According to r²SCAN+rVV10, triclinic KSnS3 (space group P-1, no. 2) has a band centre from the valence band top (filled shells, S 3p) of -2.31 eV.